First-principles data

Q: What does PBEsol give for Cd3MnSe4 [R3m] (remark: not the ground state)?
A: The Hill-averaged shear modulus GH is 14.48 GPa, the VRH Young's modulus is 39.81 GPa, the elastic modulus C11 is 77.37 GPa, the elastic modulus C12 is 44.61 GPa, the elastic modulus C13 is 37.86 GPa and the elastic modulus C33 is 79.46 GPa.

Q: What does PBEsol give for BaSrLuAsO6 [F-43m]?
A: The Hill-averaged shear modulus GH is 91.46 GPa, the VRH Young's modulus is 230.2 GPa, the maximum zone-centre phonon frequency ω_max of the modelled cell is 765.4 cm-1, the Poisson's ratio (Hill) is 0.258, the longitudinal wave velocity of the polycrystalline aggregate is 6.206 km/s and the transverse elastic wave velocity in the polycrystal is 3.543 km/s.